Task: estimate the optB88-vdW//rev-vdW-DF2 result for the reaction Ru(CO)5(g) + 5 N2O(g) → Ru(s) + 5 CO2(g) + 5 N2(g) (remark: this method missed its lab check, putting depositions too far uphill).
Answer: ZPE-uncorrected reaction energy (electronic energies only) -14.21 eV, free energy of reaction, ΔGr, at 200 °C and a partial pressure of 1 bar for each gas -16.71 eV, free energy of reaction, ΔGr, at 300 °C and a partial pressure of 1 bar for each gas -17.19 eV and free energy of reaction, ΔGr, at 400 °C and a partial pressure of 1 bar for each gas -17.68 eV

Task: estimate the RPBE//rev-vdW-DF2 result for the reaction Sc(Me-amd)Cp2(g) + 3 Al(CH3CH(CH2)CH3)3(g) → Al3Sc(s) + 2 CpH(g) + 3 CH3CH(CH3)CH3(g) + 6 CH3C(CH2)CH3(g) + CH3CHNCH3(g) + HCN(g) + H2(g) (Me-amd: N,N'-dimethylacetamidinate) (remark: this method missed its lab check, putting depositions too far uphill).
Answer: ZPE-uncorrected reaction energy (electronic energies only) 3.37 eV, free energy of reaction, ΔGr, at 200 °C and a partial pressure of 1 bar for each gas -4.57 eV, free energy of reaction, ΔGr, at 300 °C and a partial pressure of 1 bar for each gas -6.06 eV and free energy of reaction, ΔGr, at 400 °C and a partial pressure of 1 bar for each gas -7.54 eV

Q: What does RPBE//rev-vdW-DF2 give for the reaction 2 Ru(Me-amd)2(CO)2(g) + 4 SiHCl3(g) → Ru2Si3(s) + SiCl4(g) + 4 CH3NCCH2(g) + 4 HCN(g) + 4 CO(g) + 4 H2(g) + 8 HCl(g) (Me-amd: N,N'-dimethylacetamidinate) (remark: this method missed its lab check, putting depositions too far uphill)?
A: The ZPE-uncorrected reaction energy (electronic energies only) is 17.50 eV, the free energy of reaction, ΔGr, at 200 °C and a partial pressure of 1 bar for each gas is 2.38 eV, the free energy of reaction, ΔGr, at 300 °C and a partial pressure of 1 bar for each gas is -0.30 eV and the free energy of reaction, ΔGr, at 400 °C and a partial pressure of 1 bar for each gas is -2.99 eV.

Q: What does RPBE//rev-vdW-DF2 give for the reaction Rh(EtCp)(cod)(g) + 15 (CH3)2NNH2(g) → Rh(s) + 15 CH3NCH2(g) + 15 HCN(g) + 51/2 H2(g) (cod: 1,5-cyclooctadiene) (remark: this method missed its lab check, putting depositions too far uphill)?
A: The ZPE-uncorrected reaction energy (electronic energies only) is 21.75 eV, the free energy of reaction, ΔGr, at 200 °C and a partial pressure of 1 bar for each gas is -13.35 eV, the free energy of reaction, ΔGr, at 300 °C and a partial pressure of 1 bar for each gas is -19.12 eV and the free energy of reaction, ΔGr, at 400 °C and a partial pressure of 1 bar for each gas is -24.97 eV.